Computed values

An O atom (bonded to C, and to Zr of the surface) of intact adsorbed MeCHO on hydroxylated monoclinic ZrO2(-111), with 4.5 bridging OH per nm² (coverage 0.75 per nm²) was studied in HSE06 ΔSCF on r2SCAN+rVV10 geometries (remark: its lab check passed, but had no case like this; a bond of the surface opens), where its O 1s binding energy (referenced to the vacuum level of the adsorbate-free surface, calibrated to one measured line) equals 535.42 eV and its O 1s binding energy shift relative to the substrate peak equals 0.78 eV.
Within r2SCAN on HSE06 geometries, the complex formed by Al at the In position and Ga at the In position (Al_In–Ga_In) in bixbyite In2O3 (charge +1, spin 1/2, on the In site with 6 O at a mean 2.18 Å and the In site with 6 O at a mean 2.19 Å, about C1 symmetry, nucleus: In with 6 O at 2.09 to 2.36 Å, 4.77 Å from the atom with the most spin) is found to have a quadrupolar coupling constant CQ of ¹¹⁵In of -206 MHz and a Voronoi atomic spin population ρ of 0.001 electrons.
Within DFT-PBEsol, Ta diffusing along the (11-23)[1-100] STGB of hcp Ru (remark: the same calculation in r2SCAN missed its lab check) is found to have a solute segregation energy from the preferred site in bulk ruthenium (negative for binding) of -0.92 eV.
Au at the Si position (Au_Si) in beta-SiC (3C polytype, charge 0, spin 3/2, about Td symmetry, nucleus: Si with 4 C at 1.88 to 1.89 Å, 6.18 Å from the atom with the most spin, mean of 12 alike) was studied in DFT-HSE06 (remark: the isotropic part lacks core polarization), where its isotropic ²⁹Si hyperfine parameter A_iso equals -0.56 MHz and its anisotropic ²⁹Si hyperfine constant b (A∥ = a + 2b) equals -0.31 MHz.
Ta_Fe at the 1/2⟨111⟩ edge dislocation in Fe in Im-3m, No. 229 (1/2⟨111⟩(110) slip system, dislocation line along ⟨112⟩, one defect every 7.0 Å along the dislocation) was studied in RPBE (remark: the same calculation in r2SCAN missed its lab check; functionals differ widely in iron), where its dislocation binding energy Eb (Eb > 0 means attraction) equals 0.47 eV.
Within LAK on r2SCAN geometries, a Zn atom (bonded to 4 O; 3.92 Å from the defect) at an O vacancy holding two H (charge 0; as two H on metals; the missing O was bonded to 2 Ga and 1 Zn; nearest metals Ga at 1.7 Å, Ga at 2.9 Å, Ga at 3.1 Å, Zn at 3.6 Å and Ga at 3.7 Å) in amorphous Ga-Zn-O with Ga:Zn = 1:1 (remark: such values missed their lab check; a learned potential made the glass; includes a lasting rearrangement of the glass) is found to have a ⁶⁷Zn quadrupolar coupling constant C_Q of 12.5 MHz.
An O atom (in a molecule with no bond to the surface; bonded to H and O; donating an H bond to O; one of 2 alike) of intact adsorbed H2O2 on a-InGaZnO4 (6.9 OH/nm²) (areal coverage of 0.86 per square nanometer) was studied in r2SCAN on r2SCAN+rVV10 geometries (remark: one small patch, and a learned potential made the glass; the surface is metastable, as it has a lower form; less sure, as electrons probably drifted into a level that the hole pulls down), where its Bader atomic charge q(O) in the core-hole final state, hole charge counted equals -0.45 e and its increase in the adsorbate's Bader electron population with the core hole (an overestimate of the charge transfer) equals 0.38.
The complex formed by Li at the Al position and S at the N position (Li_Al–S_N) in 2H-AlN (charge +2, spin 3/2, about C3v symmetry, nucleus: N with 4 Al at 1.85 to 1.90 Å, 2.95 Å from the atom with the most spin, mean of 6 alike) was studied in DFT-HSE06 (remark: the ground state is unsure), where its ¹⁴N isotropic hyperfine coupling constant equals 0.32 MHz, its nitrogen-14 anisotropic hyperfine parameter (A∥ − a)/2 equals 0.41 MHz, its ¹⁴N quadrupole coupling constant e²qQ/h equals -0.08 MHz, its Voronoi atomic spin population ρ equals 0.019 electrons, its integrated s spin density inside the atomic PAW sphere equals 0.001 electrons and its local p-channel spin population (PAW-sphere projection) equals 0.015 electrons.
Within r2SCAN+rVV10, the band of the Hf-Cl stretch of Cl bonded to Hf (3 modes per cell) at the reacting site before the step O-H* + O-HfCl3* → (O)2HfCl2* + HCl (earlier: HfCl4 binds at O-H and loses Cl as HCl) on Si(100)-(2×1):H,OH (one of each per dimer, OH at the same end of every dimer in a row) (cell area 1.2 nm²) is found to have a harmonic freq. (intensity-weighted avg.) of 365 1/cm and a harmonic band position after H → D exchange of 364 1/cm.
The band of the O-H stretch of hydrogen-bonded OH bonded to two Al (the higher in wavenumber of 2 such; one mode per cell) at the reacting site before the step O-H* + HfCl4 → O-HfCl3* + HCl on amorphous Al2O3 with a surface OH density of 7.2 nm⁻² (cell area 1.1 nm²) was studied in rev-vdW-DF2 (remark: such values missed their lab check in r2SCAN+rVV10; one small patch, and a learned potential made the glass; other bonds also changed, which the equation doesn't show), where its harmonic vibrational frequency equals 3392 1/cm.
Within rev-vdW-DF2, IrF6 adsorbed on F-precovered Ir(211) with 11.0 F atoms per nm² (surface cell area 1.09 nm²) (remark: this method missed its lab check on clean surfaces; the layer rearranges into a higher form than its reference, and a lower one may exist) is found to have an E_ads (negative if bound) of -0.60 eV.
Within r2SCAN+rVV10, the reaction O-WCl4* + NH3 → O-WCl3(NH2)* + HCl (co-reactant's ligand exchange; following O-H* + WCl5 → O-WCl4* + HCl; the grafted W is bonded to one O and one OH of the surface) on α-cristobalite SiO2(101) surface with a single-silanol density of 4.9 nm⁻² (1.63 nm² surface cell) (remark: the saddle may be that of another motion) is found to have a ZPE contribution to the surface reaction barrier Ea, referenced to the adsorbed reactant of -0.18 eV and a ZPE contribution to the saddle-point energy relative to the separated reactants of -0.05 eV.
Within transition-state theory on RPBE with PBEsol's prefactor, one Ni adatom on strained Ti(0001) (εxx = εyy = +3%) (remark: not checked against measurements; the adatom is metastable, as it's lower once it enters or rearranges the surface; only a scale, as the barrier is under 3 kT) is found to have a jump rate per path along the easiest diffusion direction at 400 °C of 2.9e+11 s⁻¹.
Within rev-vdW-DF2//r2SCAN+rVV10, ZnEt2 adsorbed on fluorinated wurtzite ZnO(0001), with 5.6 bridging F per nm² (adsorbed as the whole molecule, 0.92 per square nanometre) (remark: not checked against measurements; the slab has an unscreened polarization field; a bond of the surface opens) is found to have an adsorption energy E_ads (negative = exothermic) of -1.18 eV.
A Hf atom (bonded to 5 O at 1.96 to 2.15 Å; 3.7 Å from the defect's centre; 2.3 Å into the amorphous HfO2 from the interface) at a Si vacancy (charge 0; 0.4 Å into the Si from the interface) in a stack of HfO2/Si(001) was studied in PBEsol ΔSCF on HSE06 geometries (remark: atoms' shifts narrowly missed their lab check; one small model of the interface; the frozen core made Hf's shifts 21% too large in test molecules), where its defect-induced shift in the Hf 4f binding energy of the same atom equals 0.27 eV, its initial-state Hf 4f binding energy shift relative to the same atom in the defect-free structure equals 0.41 eV and its screening part of the defect-induced Hf 4f core-level shift (same atom, with vs. without the defect) equals -0.14 eV.
Within optB88-vdW on rev-vdW-DF2 geometries, an ordered monolayer of the thiol C11H25NS (R-SH → RS* + H*, R = 11-aminoundecyl, H* on a surface anion) on bare rutile TiO2(110) (5.23 molecules per nm², 2 per cell) (remark: not checked against measurements; sensitive to the slab's thickness; not every molecule is bonded to the surface; protons moved, so the layer isn't quite the equation's product) is found to have a ΔE_rxn per molecule (vs uncoated surface + gas, negative if favourable) of -2.07 eV.
Within transition-state theory on rev-vdW-DF2//r2SCAN+rVV10, the etch step (*Ge)2(*GeH)Ge• + CHF3(g) → (*Ge)2(*GeH)GeF + CHF2(g) (the dangling bond taking F from CHF3) on Ge(100)-(2×1):H with one H per dimer atom (1.28 nm² surface cell) (remark: r2SCAN+rVV10 missed its lab check on barriers; semilocal DFT tends to lower or remove radicals' barriers) is found to have a log base 10 of the number of barrier crossings per second per open site from the gas at 25 °C and 1 Torr of -14.4, a log base 10 of the number of barrier crossings per second per open site from the gas at 250 °C and 1 Torr of -6.7, a log base 10 of the number of barrier crossings per second per open site from the gas at 600 °C and 1 Torr of -2.4, a log10 k (k in s⁻¹, reaction from the adsorbed state, 25 °C) of -6.6 and a log10 k (k in s⁻¹, reaction from the adsorbed state, 250 °C) of 1.9.
Within RPBE at r2SCAN's lattice, the complex formed by an O interstitial and an O interstitial (O_i–O_i) in C-type Y2O3 (q = 0, point group C1) is found to have a length of the defect's shortest O-O bond of 1.483 Å and a bond length O–O, 2nd shortest at the defect of 1.491 Å.
Cl on Al sites at the coincidence-matched interface of N-terminated wurtzite AlN(000-1) with NiAl(110) (on the most strongly compressed Al site, 0.93 nm²/solute, 8:11 matched surface cells, rotated 12.4°, AlN strained by 3.7%/-2.7%) was studied in DFT-r2SCAN (remark: not checked against measurements; an idealized interface, with no sites tried inside the AlN), where its segregation energy relative to a substitutional site in bulk NiAl (negative = favorable segregation) equals -2.47 eV.
Within PBE0-D3(BJ)//ωB97X-D3(BJ), the gas-phase reaction of PtCl2(CO)2 with CH3C(O)OH to form Pt(CH3C(O)O)Cl(CO)2 by proton transfer and HCl elimination (remark: the same calculation in ωB97M-V missed its lab check on transition metals' reaction enthalpies; a species has a lower, rearranged form) is found to have an enthalpy change from reactants to products at 298 K of 68.7 kJ mol⁻¹.
Within RPBE//rev-vdW-DF2, the reaction Si2H6* → 2 SiH3* on Si-terminated Mo3Si(110) precovered with 7.4 Br per nm² (surface cell area 1.35 nm²) (remark: the saddle has no imaginary mode on a rigid slab; the layer rearranges into a higher form than its reference, and a lower one may exist; the saddle is mainly another motion than the bond's breaking; it binds differently on the clean surface; the clean surface's value is doubtful) is found to have a change in transition-state energy from the clean surface, with both energies relative to the gas of 5.47 eV.
Within TASK on r2SCAN+rVV10 geometries, a shorted capacitor of polar (Pca21) Hf0.5Zr0.5O2 (001) on Ti-ended TiN(111) and under Ir(111) (8 cation planes thick, ordered alloy, rock-salt TiN and fcc Ir strained to fit the film, abrupt single-domain model, polarization counted from cubic fluorite) (remark: not checked against measurements; the top electrode is strained by up to 6.9%) is found to have a difference in average electron barrier height of the two interfaces (polarization up minus down) of 0.87 eV.
a free-standing (001) film of 6 cation layers cut from monoclinic (P21/c) ZrO2 (2×1 cell, bare, doped with 2 Gd for Zr and 1 O vacancy per 54 Å² cell, dopants in the second cation layer) was studied in r2SCAN on r2SCAN+rVV10 geometries (remark: not checked against measurements; includes a lasting rearrangement of the host), where its dopant solution energy (bixbyite Gd2O3 consumed, monoclinic ZrO2 formed) equals -0.127 eV per Gd and its Δ(E_vac,near − E_vac,far) on doping (faces near to and far from the dopants) equals -0.55 eV.
the gas-phase insertion Ti(CH3)Cl3 + SiF2 → Ti(SiF2CH3)Cl3 was studied in PBE0-D3(BJ)//ωB97X-D3(BJ) (remark: the same calculation in ωB97M-V missed its lab check on activation energies), where its Δ‡H at 298 K (singlet PES, referenced to separated reactants) equals 3.9 kJ mol⁻¹.
interstitial H in a non-crystalline In-Ga-Zn mixed oxide (In:Ga:Zn = 1:1:2 by moles of metal) (structure 3, 162 atoms per cell) was studied in r2SCAN + transition-state theory (remark: a learned potential made the glass; not checked against measurements), where its DH/DD at 100 °C equals 2.8, its DH/DD at 200 °C equals 2.2 and its DH/DD at 400 °C equals 1.8.
Within HSE06 ΔSCF, a C atom (bonded to 1 H at 1.10 Å and 3 Si at 1.81 to 1.84 Å; bonded to the added H; 0.7 Å into the 4H-SiC from the interface) at interstitial H (charge -1; 1.7 Å into the 4H-SiC from the interface) in a stack of SiO2 on 4H-SiC(1-100) (remark: atoms' shifts narrowly missed their lab check; one small model of the interface) is found to have a defect-induced shift in the C 1s binding energy of the same atom of -2.41 eV.
An In atom (bonded to 6 O; 3.69 Å from the defect) at interstitial H (charge -1; as H on metal; nearest metals Zn at 1.7 Å, In at 1.9 Å, Zn at 2.8 Å, Zn at 3.0 Å and Zn at 3.4 Å) in amorphous In-Zn-O with In:Zn = 2:1 was studied in HSE06 on r2SCAN geometries (remark: such values missed their lab check, which had only other elements; a learned potential made the glass; usually not the lowest form at this charge; includes a lasting rearrangement of the glass), where its ¹¹⁵In quadrupolar coupling constant C_Q equals 188 MHz.
Within DFT-r2SCAN, a missing B atom (V_B) in hexagonal BN (spin state with total moment 2 μB for defect charge -1 and 1 μB for defect charge -2) is found to have a configuration coordinate displacement ΔQ for the -1/-2 transition of 5.54 amu^½ Å and a maximum displacement of any atom between the q = -1 and q = -2 geometries of 1.01 Å.
gaseous Mo(N(CH3)2)3I was studied in PBE0-D3(BJ)//ωB97X-D3(BJ), where its E(triplet) − E(singlet) equals 8.0 kJ mol⁻¹.
The complex formed by Ga at the Si position and a missing Si atom (Ga_Si–V_Si) in zinc-blende SiGe in F-43m, No. 216 (an ordered alloy, charge 0, spin 1/2, about C1 symmetry, nucleus: Si with 4 Ge at 2.39 to 2.42 Å, 6.0 Å from the atom with the most spin) was studied in DD-PBE0 on HSE06 geometries, where its Voronoi atomic spin population ρ equals 0.025 electrons.
A surface Hf atom (bonded to 6 O, and to O of the adsorbate; 1.2 Å below the adsorbate-free surface's top heavy atom) beside intact adsorbed HCOOH on HfO2(001) (monoclinic, clean surface) (areal coverage of 0.95 per square nanometer) was studied in HSE06 ΔSCF on r2SCAN+rVV10 geometries (remark: its lab check passed, but had no case like this; the surface is metastable, as it has a lower form; at best metastable, as a reacted form is lower; a bond of the surface opens; less sure for a transition metal in a compound), where its Hf 4f7/2 binding energy shift relative to the substrate peak equals 0.14 eV.
Within DFT-r2SCAN, an O atom (bonded to 4 In at 2.10 to 2.44 Å) in amorphous In-Ga-O with In:Ga = 3:1 (non-defective cell, melt-quench realization 7) (remark: such values missed their lab check; a learned potential made the glass) is found to have a ¹⁷O quadrupolar coupling constant C_Q of 2.86 MHz and an EFG tensor asymmetry of 0.35.